Calculated properties

When cyclo[CH2CH2CH2CH2CH2] adsorbed on Ru/Si-terminated CsCl-type RuSi(110) is calculated with optB88-vdW//rev-vdW-DF2 (remark: the same calculation in rev-vdW-DF2 missed its lab check on binding energies), the harmonic Gibbs free energy of adsorption at 10 Pa and 200 °C is 0.56 eV, the harmonic Gibbs free energy of adsorption at 10 Pa and 300 °C is 0.80 eV and the harmonic Gibbs free energy of adsorption at 10 Pa and 400 °C is 1.05 eV.

When a Ga atom (bonded to 4 O; 3.78 Å from the defect) at interstitial H (charge +1; as a hydroxyl; nearest metals In at 2.7 Å, Ga at 2.7 Å, In at 2.7 Å, Ga at 2.8 Å and In at 2.9 Å) in amorphous In-Ga oxide (In:Ga = 1:1) is calculated with r2SCAN (remark: such values missed their lab check; a learned potential made the glass; includes a lasting rearrangement of the glass), the ⁷¹Ga quadrupole coupling C_Q (eQV_zz/h) is 8.0 MHz and the quadrupolar asymmetry parameter ηQ is 0.15.

We ran LAK on r2SCAN geometries on an O atom (neighbours Ga at 1.88 Å (which has 4 O), Ga at 1.96 Å (4 O), In at 2.16 Å (6 O), In at 2.44 Å (4 O); 4.36 Å from the defect) at an O vacancy holding one H (charge 0; as H on metal; the missing O was bonded to 1 Ga and 2 Zn; nearest metals Ga at 1.7 Å, Zn at 2.1 Å, In at 2.6 Å, Zn at 3.0 Å and Zn at 3.4 Å) in InGaZnO4 (amorphous) (remark: a learned potential made the glass; this form is never the stable one in HSE06) and found that its s-orbital spin population in the atom's PAW sphere is 0.010 electrons and its l = 1 projected spin population in the atom's PAW augmentation sphere is 0.057 electrons.

We ran r2SCAN on a Ga atom (bonded to 5 O at 1.82 to 2.01 Å) in a-InGaZnO (In:Ga:Zn = 1:3:2) (pristine structure from quench run 3) (remark: such values missed their lab check; a learned potential made the glass) and found that its ⁷¹Ga quadrupole coupling C_Q (eQV_zz/h) is -16.8 MHz and its quadrupolar asymmetry parameter ηQ is 0.48.

When the cleavage of the Nb–O bond by H2O2 (O–O bond retained) in water for the NbO(OH)2-ONbO(OH)2 cluster model of Nb2O5 (3 additional explicit waters, etchant concentration 1 mol/L, via initial coordination of the entering group to the metal) is calculated with ωB97M-V/SMD//B3LYP-D4 (remark: this method missed its lab check; the change with temperature is unreliable; the metal has fewer neighbors than in many solids, so may react far more easily than its film; the metal may hold too few waters; ωB97M-V's barriers on metals are below measured ones; forms with a further bridge, which can be much lower, were left out), the activation free energy at 80 °C (largest rise from the reactants or any earlier minimum) is 15.8 kJ/mol and the log10 of the pseudo-first-order Eyring rate constant per bond in s⁻¹ at 80 °C and 1 mol/L etchant is 10.5.

We ran DD-PBE0 on HSE06 geometries on the V_P defect in cubic GaP (q = +2, S = 1/2, approximately C_3v symmetry) (remark: this charge is never the stable one) and found that its sum of Ga atomic spin populations is 0.76 electrons and its sum of P atomic spin populations is 0.24 electrons.

When the process Ir(O)H(g) + e⁻ → IrO(g) + H⁺(g) + 2e⁻ is calculated with CCSD(T)//ωB97X-D3(BJ) (remark: not checked against measurements; some of this molecule's thresholds have a large triples correction; a ground state's spin is unsure), the 0 K thermochemical threshold energy is 16.73 eV.

We ran ωB97M-V//ωB97X-D3(BJ) on gaseous FeCp(CO)2 (name: dicarbonyl(cyclopentadienyl)iron) (remark: not checked against measurements; the double hybrid and the other functionals disagree) and found that its electron affinity (vertical) is 0.64 eV, its adiabatic electron affinity is 1.02 eV and its anion vertical electron detachment energy (VEDE) is 1.27 eV.

When zinc blende AlN with Zn on 4.17% of the cation sites and Si on 4.17% of the cation sites (stress-free, one quasi-random Al44Zn2Si2N48 cell) is calculated with r2SCAN+rVV10, the effective coordination number of N is 3.9 and the average bond length of N is 1.884 Å.

We ran r2SCAN+rVV10 on antipolar orthorhombic (Pbca) Hf0.5Zr0.5O2 with Gd on 12.5% of the cation sites, Ge on 6.25% of the cation sites and compensating vacancies on 3.12% of the O sites (stress-free, one quasi-random Hf13Zr13Gd4Ge2O62 cell) and found that its effective coordination number of Ge is 4.9, its average bond length of Ge is 1.859 Å, its effective coordination number of O is 3.1 and its average bond length of O is 2.110 Å.

When a Ta atom (bonded to 5 Cl, and to O of the surface) of intact adsorbed TaCl5 on α-cristobalite SiO2(101) slab terminated by 2.4 Me3SiO and 2.4 OH groups per nm² of surface (adsorbate coverage of 0.61 per nm²) is calculated with r2SCAN ΔSCF on r2SCAN+rVV10 geometries (remark: not checked against measurements; one of several forms of this termination; less sure, as electrons probably drifted into a level that the hole pulls down; less sure for a transition metal in a compound), the EB(Ta 4f7/2) − EB(Ta 4f7/2 of Ta bonded to 5 Cl in gas-phase TaCl5) is -1.66 eV and the final-state contribution to the Ta 4f7/2 core-level shift relative to Ta bonded to 5 Cl in gas-phase TaCl5 is -0.98 eV.

When an O atom (bonded to 1 Ti at 2.08 Å and 3 Hf at 2.19 to 2.25 Å; 2.8 Å from the defect's centre; 2.1 Å into the monoclinic HfO2(010) from the electrode's outer plane) at an O vacancy (2.0 Å into the monoclinic HfO2(010) from the electrode's outer plane) in a stack of TiN(001)/monoclinic HfO2(010)/TiN(001) capacitor with excess oxygen (3.7 atoms/nm²) is calculated with PBEsol ΔSCF on r2SCAN geometries (remark: atoms' shifts narrowly missed their lab check; one small model of the interface; includes a wider rearrangement of the stack; atoms move off their sites; the defect has rebonded away from its first site), the XPS binding-energy shift of O 1s from the same atom's defect-free value is 0.33 eV, the O 1s ΔBE, initial-state part (with defect minus without, same atom) is 0.24 eV and the O 1s ΔBE, final-state part (with defect minus without, same atom) is 0.09 eV.

When the reaction H(g) + Br* → HBr(g) (abstraction by a radical) at a surface Ge atom on bromine-passivated germanium (001) surface with 2×1 periodicity (surface cell area 2.56 nm²) is calculated with HSE06-D3(BJ)//r2SCAN+rVV10 with a CCSD(T) cluster correction (remark: r2SCAN+rVV10 missed its lab check on barriers; no saddle was found), the overall activation energy, largest rise from any state to a later one, with desorption included is 0.32 eV.

We ran r2SCAN on substitutional niobium on an tantalum site in a-Ru50Ta50 (site-averaged) (remark: a learned potential made the glass) and found that its atoms-in-molecules (AIM) charge on Nb is 0.95 e, its atomic volume of Nb from Bader analysis is 14.2 Å3, its magnetic moment on Nb is 0.0 μB and its minimum interatomic distance to Nb is 2.60 Å.

When gaseous PHCl2 (name: dichlorophosphine) is calculated with ωB97M-V//ωB97X-D3(BJ), the Cl 3p component of the MO emptied upon vertical ionization is 44 %, the P 3p component of the MO emptied upon vertical ionization is 35 %, the P 3s component of the MO emptied upon vertical ionization is 13 %, the H 1s component of the MO emptied upon vertical ionization is 7 % and the hole-orbital RMS radius (vertical ionisation) is 1.8 Å.

We ran ωB97M-V//ωB97X-D3(BJ) on the gas-phase dissociation PtMe⁺ → Pt⁺ + CH3 (remark: not checked against measurements; spin-contaminated; lacks the spin-orbit correction) and found that its D(0 K) is 2.94 eV.